Computed values

Formula  Symmetry  Case  Functional  Remark  ΔEf [eV]
Pb4CdS5  Immm  neutral Pb vacancy (site 2 of 2), 30-atom cell, from the pure elements  MACE-MPA-0 (machine-learned potential)  -  1.65
tetragonal Zr2PtNi3Si4  No. 115  Zr_Si^{×} (site 2 of 3), 40-atom supercell, referenced to the pure elements  r²SCAN  -  2.20
rhombohedral BiRu2AlO6  No. 146  V_Ru^{×} (site 2 of 2), 40-atom supercell, referenced to the pure elements  r2SCAN-L  doubtful: it includes the strain energy of another functional's geometry  -1.48
rhombohedral MnNi2Al4  No. 166  V_Mn^{×}, 28-atom supercell, referenced to the pure elements  LDA  doubtful: it includes the strain energy of another functional's geometry  0.10
tetragonal KTaN2  No. 122  O_i^{×}, 32-atom supercell, referenced to the pure elements  r2SCAN+D3(BJ)-ATM  -  -0.71
trigonal TiMoSi2C4  No. 156  C_Si^{×} (site 2 of 2), 32-atom supercell, referenced to the pure elements  LDA  doubtful: it includes the strain energy of another functional's geometry  4.43
tetragonal Ba2SrIn  No. 99  C_i^{×}, 32-atom supercell, referenced to the pure elements  MS-PBEl  doubtful: it includes the strain energy of another functional's geometry  1.01
monoclinic Mg3Zn8Ga  No. 8  V_Zn^{×} (site 4 of 6), 36-atom supercell, referenced to the pure elements  LDA  doubtful: it includes the strain energy of another functional's geometry  0.99
rhombohedral SnGe14Si  No. 160  V_Ge^{×} (site 9 of 14), 48-atom supercell, referenced to the pure elements  rev-vdW-DF2  doubtful: it includes the strain energy of another functional's geometry  1.45
tetragonal Nb2VSi2  No. 127  C_i^{×}, 30-atom supercell, referenced to the pure elements  MS-B86bl  doubtful: it includes the strain energy of another functional's geometry  0.27
tetragonal Y8AuGe5  No. 82  V_Y^{×} (next to 3 Ge), 28-atom supercell, referenced to the pure elements  r2SCAN+SOC  doubtful: it includes the strain energy of another functional's geometry  3.05
tetragonal Ti2CuSn  No. 123  V_Sn^{×}, 32-atom supercell, referenced to the pure elements  GGA-PBEsol  -  3.43